First-principles data

Within DFT-PBE, a neutral La vacancy defect (site 5 of 6) in monoclinic InLa$_6$Mg (Cm, #8) (24-site supercell, all Δμ = 0 relative to the elemental phases) is found to have a formation enthalpy of 1.37 eV.
Within DFT-r2SCAN, a neutral Pb vacancy defect (site 3 of 4) in orthorhombic ordered PbS$_{0.25}$Se$_{0.25}$Te$_{0.5}$ (Pmm2, #25) (32-site supercell, all Δμ = 0 relative to the elemental phases) is found to have a formation enthalpy of 2.40 eV.
Within PET-OMat-S (machine-learned potential), a neutral Si vacancy defect (site 4 of 5) in orthorhombic ordered W$_{0.75}$Mo$_{0.25}$Ge$_{0.25}$Si$_{1.75}$ (Pmm2, #25) (24-site supercell, all Δμ = 0 relative to the elemental phases) is found to have a formation enthalpy of 2.31 eV.
A neutral Ge vacancy defect (site 7 of 7) in trigonal ordered Ge$_{0.875}$Sn$_{0.125}$ (P3m1, #156) (32-atom supercell, Ge-rich conditions) was studied in DFT-PBE (remark: doubtful: it includes the strain energy of another functional's geometry), where its formation enthalpy equals 1.56 eV.